DFT results

r²SCAN+rVV10 run on monoclinic S2 Sb2 Te1 (C2/m) finished: mean Sb Bader volume = 25.2 Å^3, mean Te Bader volume = 34.4 Å^3, mean S Bader volume = 30.1 Å^3
DFT (r2SCAN) run on cubic Co7 Ge6 Sc4 (Im-3m) finished: mean Sc Bader volume = 10.1 Å^3, mean Co Bader volume = 13.5 Å^3, mean Ge Bader volume = 17.2 Å^3
DFT (r2SCAN) run on orthorhombic Cu2 Ge1 La1 N1 (Cmcm) finished: mean La Bader volume = 19.4 Å^3, mean Cu Bader volume = 13.2 Å^3, mean Ge Bader volume = 18.8 Å^3, mean N Bader volume = 13.1 Å^3
DFT (r2SCAN) run on triclinic Ga2 S3 Se1 Zn1 (P1) finished: mean Zn Bader volume = 13.6 Å^3, mean Ga Bader volume = 13.0 Å^3, mean Se Bader volume = 30.2 Å^3, mean S Bader volume = 27.5 Å^3
DFT (r2SCAN) run on tetragonal Hf1 La1 Rh2 (P4/mmm) finished: mean La Bader volume = 21.1 Å^3, mean Hf Bader volume = 13.1 Å^3, mean Rh Bader volume = 22.6 Å^3
DFT (r2SCAN) run on tetragonal Ga1 Pt1 Rh4 Zn2 (P4/mmm) finished: mean Rh Bader volume = 15.5 Å^3, mean Pt Bader volume = 17.0 Å^3, mean Zn Bader volume = 10.4 Å^3, mean Ga Bader volume = 10.6 Å^3
r²SCAN+rVV10 run on trigonal Bi1 Hg1 I6 Rb1 (P312) finished: mean Rb Bader volume = 30.3 Å^3, mean Bi Bader volume = 24.7 Å^3, mean Hg Bader volume = 23.1 Å^3, mean I Bader volume = 53.3 Å^3
DFT (r2SCAN) run on monoclinic Pd2 Pt1 Y8 (C2/m) finished: mean Y Bader volume = 21.1 Å^3, mean Pd Bader volume = 39.1 Å^3, mean Pt Bader volume = 44.5 Å^3
DFT (r2SCAN) run on Ta6CrRu5 (Cmmm) finished: mean Ta Bader volume = 13.8 Å^3, mean Cr Bader volume = 12.6 Å^3, mean Ru Bader volume = 18.1 Å^3
DFT (r2SCAN) run on orthorhombic Nd3 O7 Ru1 (Amm2) finished: mean Nd Bader volume = 16.4 Å^3, mean Ru Bader volume = 9.9 Å^3, mean O Bader volume = 13.6 Å^3
r²SCAN+U+rVV10 run on monoclinic Br2 H6 Mn1 N2 (C2/m) finished: mean Mn Bader volume = 11.9 Å^3, mean N Bader volume = 15.9 Å^3, mean H Bader volume = 3.8 Å^3, mean Br Bader volume = 36.5 Å^3
r²SCAN+rVV10 run on orthorhombic Ba3 Br2 Si1 (Immm) finished: mean Ba Bader volume = 31.2 Å^3, mean Si Bader volume = 53.0 Å^3, mean Br Bader volume = 42.0 Å^3
r²SCAN+U run on tetragonal Cr1 O6 Rh1 Ta1 (P4_2nm) finished: mean Cr Bader volume = 7.4 Å^3, mean Rh Bader volume = 11.0 Å^3, mean Ta Bader volume = 9.0 Å^3, mean O Bader volume = 11.5 Å^3
r²SCAN+rVV10 run on monoclinic As6 Ce2 Sr3 U1 (C2/m) finished: mean Sr Bader volume = 19.9 Å^3, mean Ce Bader volume = 21.2 Å^3, mean U Bader volume = 21.4 Å^3, mean As Bader volume = 36.1 Å^3
DFT (r2SCAN) run on tetragonal Cu3 La4 O4 S4 (I-42m) finished: mean La Bader volume = 19.1 Å^3, mean Cu Bader volume = 12.7 Å^3, mean O Bader volume = 12.9 Å^3, mean S Bader volume = 25.1 Å^3
DFT (r2SCAN) run on Sr2Zn3Ga4Ge (P-4m2) finished: mean Sr Bader volume = 19.1 Å^3, mean Zn Bader volume = 19.1 Å^3, mean Ga Bader volume = 21.3 Å^3, mean Ge Bader volume = 23.4 Å^3
DFT (r2SCAN) run on hexagonal Ag1 Cd3 Ga2 Y3 (P-62m) finished: mean Y Bader volume = 17.2 Å^3, mean Ag Bader volume = 23.5 Å^3, mean Cd Bader volume = 24.0 Å^3, mean Ga Bader volume = 26.8 Å^3
DFT (r2SCAN) run on Zr3MnRu2 (P4/mmm) finished: mean Zr Bader volume = 14.2 Å^3, mean Mn Bader volume = 18.9 Å^3, mean Ru Bader volume = 21.9 Å^3
DFT (r2SCAN) run on tetragonal Al1 Zn4 (I4/m) finished: mean Zn Bader volume = 15.3 Å^3, mean Al Bader volume = 12.7 Å^3
DFT (r2SCAN) run on HfSiP (P4/nmm) finished: mean Hf Bader volume = 12.7 Å^3, mean Si Bader volume = 17.2 Å^3, mean P Bader volume = 20.2 Å^3
DFT (r2SCAN) run on monoclinic Al3 Cu2 Y2 (C2/m) finished: mean Y Bader volume = 16.5 Å^3, mean Cu Bader volume = 23.7 Å^3, mean Al Bader volume = 16.6 Å^3
DFT (r2SCAN) run on rhombohedral O6 Y3 Zr1 (R-3) finished: mean Y Bader volume = 13.3 Å^3, mean Zr Bader volume = 14.0 Å^3, mean O Bader volume = 15.2 Å^3
DFT (r2SCAN) run on monoclinic Ag1 Cs1 F6 Ir1 (C2) finished: mean Cs Bader volume = 37.9 Å^3, mean Ag Bader volume = 21.9 Å^3, mean Ir Bader volume = 12.4 Å^3, mean F Bader volume = 16.0 Å^3
DFT (r2SCAN) run on tetragonal Al1 In1 Mn1 S4 (I-4) finished: mean Mn Bader volume = 14.2 Å^3, mean In Bader volume = 18.6 Å^3, mean Al Bader volume = 5.3 Å^3, mean S Bader volume = 31.1 Å^3